{"formula": "ClI2Sb", "sg": "P21", "xc": "r²SCAN+rVV10", "energy of formation [eV/atom]": -0.56}
{"formula": "MnN2Ti", "sg": "P63mc", "xc": "r2SCAN", "density [g/cm³]": 5.10, "energy above competing phases [meV/atom]": 54, "cohesive energy [eV/atom]": 5.59}
{"formula": "C4TaTi3", "sg": "Pm-3m", "xc": "r2SCAN", "net moment [μB/atom]": 0.00}
{"formula": "CuGa3O6", "sg": "C2/m", "xc": "r2SCAN", "net moment [μB/atom]": 0.00}
{"formula": "L10 NiPd", "xc": "PBEsol", "density [g/cm³]": 10.87, "energy above competing phases [meV/atom]": 38, "states at Fermi level [per eV per atom]": 1.69}
{"formula": "Ca4ZrSi4O14·5H2O", "sg": "P1", "xc": "r²SCAN+rVV10", "shear modulus [GPa]": 46, "Young's modulus [GPa]": 117}
{"formula": "Ge2IrO6", "sg": "P42/mnm", "xc": "r2SCAN", "calculated least direct gap [eV]": 0.29}
{"formula": "Ag3GaO5Si", "sg": "P4/n", "xc": "r2SCAN", "volume [Å³/atom]": 13.3}